Computed values

Calculations on rhombohedral K4ZnP2 (space group R-3m) with r2SCAN+rVV10 yield a magnetization M of 0.00 μB/atom.
Calculations on tetragonal CsLuO2 (space group P4/nmm) with r2SCAN+rVV10 yield a magnetization M of 0.00 μB/atom.